Compound  Symmetry  System  Theory  Remark  Result
a-Al2O3/a-InGaZnO4 stack  -  O atom (bonded to 3 Al at 1.79 to 1.81 Å; 2.8 Å from the defect's centre; 1.5 Å into the amorphous Al2O3 from the interface) at an O vacancy with added N (charge -1; 0.1 Å into the amorphous InGaZnO4 from the interface) in a stack  PBEsol ΔSCF on HSE06 geometries  atoms' shifts narrowly missed their lab check; one small model of the interface; includes a wider rearrangement of the stack  ΔEB(O 1s) relative to the same atom in the defect-free system -0.40 eV; initial-state term of ΔEB(O 1s) relative to the same atom in the defect-free model -0.31 eV; final-state component of the O 1s CLS vs. the same atom in the defect-free cell -0.09 eV
low-density non-crystalline InGaZnO4 (mass density 4.75 g/cm³)  -  O atom (neighbours Ga at 1.92 Å (which has 4 O), In at 2.04 Å (5 O), In at 2.08 Å (4 O); 2.49 Å from the defect) at an O vacancy holding one H (charge -1; as H on metal; the missing O was bonded to 1 In, 1 Ga and 2 Zn; nearest metals Zn at 1.7 Å, Ga at 2.0 Å, Zn at 2.3 Å, In at 2.5 Å and Zn at 3.2 Å)  LAK ΔSCF on r2SCAN geometries  not checked against measurements; a learned potential made the glass; it may ionize in a larger cell; metals trap two of the electrons, and in HSE06 such forms are almost never as stable as charge +1; without the cell's charged background, about 0.2 eV higher per unit of positive charge  ΔBE(O 1s) relative to the O mean in the defect-free film -0.24 eV
a-HfO2 with OH coverage of 6.7 nm⁻²  -  O atom (bonded to C and Si; O-C 1.42 Å, O-Si 1.64 Å) of intact adsorbed Si(OEt)4, 0.84 nm⁻² coverage  HSE06 ΔSCF on r2SCAN+rVV10 geometries  not checked against measurements; one small patch, and a learned potential made the glass; a bond of the surface opens  O 1s binding energy minus that of O attached to C and Si in gas-phase Si(OC2H5)4 -0.73 eV
o-phase Hf0.5Zr0.5O2(100) on an amorphous SiO2 layer  -  O atom (bonded to 2 Zr at 2.02 to 2.23 Å and 1 Hf at 2.11 Å; 3.0 Å from the defect's centre; 1.8 Å into the orthorhombic Hf0.5Zr0.5O2 from the interface) at an O vacancy (charge 0; 0.3 Å into the orthorhombic Hf0.5Zr0.5O2 from the interface) in a stack  r2SCAN ΔSCF on HSE06 geometries  atoms' shifts narrowly missed their lab check; one small model of the interface; the alloy is an ordered stand-in  core-level O 1s binding-energy shift (relative to the mean line inside the orthorhombic Hf0.5Zr0.5O2 without the defect) -0.09 eV
amorphous In-Ga oxide (In:Ga = 3:1)  -  O atom (neighbours Ga at 1.91 Å (which has 5 O), Ga at 1.92 Å (5 O), In at 2.13 Å (5 O); H at 2.28 Å; 2.28 Å from the defect) at interstitial H (charge -1; as H on metal; nearest metals In at 1.7 Å, Ga at 2.3 Å, In at 3.0 Å, Ga at 3.2 Å and Ga at 3.2 Å)  LAK ΔSCF on r2SCAN geometries  not checked against measurements; a learned potential made the glass; the structure isn't a minimum in HSE06; usually not the lowest form at this charge; includes a lasting rearrangement of the glass; without the cell's charged background, about 0.2 eV higher per unit of positive charge  ΔBE(O 1s) relative to the O mean in the defect-free film 0.32 eV
clean Ru(0001)  -  O atom (bonded to Ru) of intact adsorbed RuO4, 0.99 nm⁻² coverage  r2SCAN ΔSCF on r2SCAN+rVV10 geometries  not checked against measurements; partly dissociated, with a bond stretched by over 18%; at best metastable, as a reacted form is lower  O 1s binding energy shift relative to O bonded to Ru in gas-phase RuO4 (work function of the adsorbate-free surface added) -5.04 eV; initial-state contribution to the O 1s core-level shift relative to O bonded to Ru in gas-phase RuO4, with the work function of the adsorbate-free surface added -1.14 eV; final-state effect on the O 1s core-electron binding energy shift from O bonded to Ru in gaseous RuO4, with energy scales aligned by adding the adsorbate-free surface's work function -3.90 eV
α-cristobalite SiO2(101) with 4.9 Q³ silanols/nm²  -  O atom (in Cl3H2HfO2Y; bonded to Hf and Y) of the adsorbed product of the step Y-O-H* + HfCl4 → Y-O-HfCl3* + HCl (earlier: YCp3 binds at O-H and loses Cp as CpH, then H2O replaces the grafted group's Cp with OH, releasing CpH (twice)), 0.61 nm⁻² coverage  r2SCAN ΔSCF on r2SCAN+rVV10 geometries  not checked against measurements; one OH had gained or lost an atom beforehand, which the equation doesn't show; the product may have lower forms  O 1s core-level shift with respect to O bound to 2 H atoms in gaseous H2O -3.73 eV; O 1s CLS in the initial-state approximation, relative to O bonded to 2 H in an isolated H2O molecule -0.13 eV; final-state effect on the O 1s core-electron binding energy shift from O bonded to 2 H in gaseous H2O -3.60 eV
a-SiO2/a-InGaZnO4 stack  -  O atom (bonded to 1 H at 0.97 Å, 1 Zn at 2.13 Å and 2 In at 2.25 to 2.29 Å; bonded to the added H; 2.4 Å into the amorphous InGaZnO4 from the interface) at a Ga vacancy with added H (charge 0; 2.8 Å into the amorphous InGaZnO4 from the interface) in a stack  PBEsol ΔSCF on HSE06 geometries  atoms' shifts narrowly missed their lab check; one small model of the interface; includes a wider rearrangement of the stack  ΔEB(O 1s) relative to the same atom in the defect-free system 1.15 eV; initial-state term of ΔEB(O 1s) relative to the same atom in the defect-free model 0.46 eV; final-state component of the O 1s CLS vs. the same atom in the defect-free cell 0.69 eV
La-doped HfO2/SiO2 on Si(001)  -  O atom (bonded to 1 Si at 1.63 Å, 1 Hf at 2.22 Å and 1 La at 2.63 Å; 0.4 Å into the amorphous SiO2 from the SiO2/HfO2 interface nearest the channel's lower face) in a stack  r2SCAN ΔSCF on HSE06 geometries  atoms' shifts narrowly missed their lab check; one small model of the interface  shift in oxygen 1s binding energy from the average for atoms inside the amorphous SiO2 layer atop the channel -1.19 eV
amorphous In-Ga-Zn oxide (In:Ga:Zn = 2:1:1)  -  O atom (neighbours Zn at 1.91 Å (which has 3 O), Zn at 1.97 Å (4 O), In at 2.15 Å (5 O), Zn at 2.19 Å (5 O)), defect-free, quenched sample 7  LAK ΔSCF on r2SCAN geometries  not checked against measurements; a learned potential made the glass  ΔBE(O 1s) relative to the O mean in the defect-free film 0.18 eV
a-In–Ga–Zn–O with cation ratio In:Ga:Zn = 3:1:2  -  O atom (neighbours Zn at 1.79 Å (which has 3 O), In at 2.06 Å (5 O), In at 2.06 Å (5 O); 3.19 Å from the defect) at an O vacancy (charge +2; the missing O was bonded to 2 In, 1 Ga and 1 Zn; nearest metals In at 2.1 Å, In at 2.3 Å, Ga at 2.4 Å, Zn at 2.9 Å and Ga at 3.3 Å)  LAK ΔSCF on r2SCAN geometries  not checked against measurements; a learned potential made the glass; includes a lasting rearrangement of the glass; without the cell's charged background, about 0.2 eV higher per unit of positive charge  ΔBE(O 1s) relative to the O mean in the defect-free film 0.19 eV
amorphous Al2O3 on the (001) surface of bixbyite In2O3  -  O atom (bonded to 4 In at 2.13 to 2.24 Å; 7.5 Å into the bixbyite In2O3 from the interface) in a stack  r2SCAN ΔSCF on HSE06 geometries  atoms' shifts narrowly missed their lab check; one small model of the interface  core-level O 1s binding-energy shift (relative to the mean line inside the bixbyite In2O3) -0.06 eV
alpha-Al2O3  R-3c  Ge on Al's site next to interstitial H, charge 0, atom: O with 3 Al at 1.83 to 1.95 Å and 1 Ge at 2.02 Å, 2.0 Å from the defect  HSE06 ΔSCF on r2SCAN geometries  such values missed their lab check  ΔEB(O 1s) relative to the perfect crystal -0.54 eV
a-In–Ga–Zn–O with cation ratio In:Ga:Zn = 1:3:2  -  O atom (neighbours Zn at 1.90 Å (which has 3 O), Zn at 1.98 Å (4 O), Zn at 1.98 Å (4 O), Zn at 2.07 Å (4 O); 2.48 Å from the defect) at an O vacancy holding one H (charge +1; as H on metal; the missing O was bonded to 1 In, 1 Ga and 2 Zn; nearest metals Ga at 1.7 Å, Zn at 2.1 Å, Zn at 2.3 Å, In at 2.8 Å and Ga at 3.5 Å)  HSE06 ΔSCF on r2SCAN geometries  not checked against measurements; a learned potential made the glass; without the cell's charged background, about 0.2 eV higher per unit of positive charge  ΔBE(O 1s) relative to the O mean in the defect-free film -0.20 eV
a-In–Ga–Zn–O with cation ratio In:Ga:Zn = 1:1:4  -  O atom (neighbours Zn at 1.92 Å (which has 4 O), Zn at 1.96 Å (4 O), Zn at 1.97 Å (4 O), Zn at 2.03 Å (4 O)), pristine, quenched model 4  LAK ΔSCF on r2SCAN geometries  not checked against measurements; a learned potential made the glass  ΔBE(O 1s) relative to the O mean in the defect-free film -0.37 eV
clean RuAl(110) surface  -  O atom (bonded to C and Si) of intact adsorbed Si(OEt)4, 1.00 nm⁻² coverage  PBEsol ΔSCF on r2SCAN+rVV10 geometries  not checked against measurements; at best metastable, as a reacted form is lower  core-level O 1s binding-energy shift (relative to O bonded to C and Si in gaseous Si(OEt)4, after adding the adsorbate-free surface's work function) -1.03 eV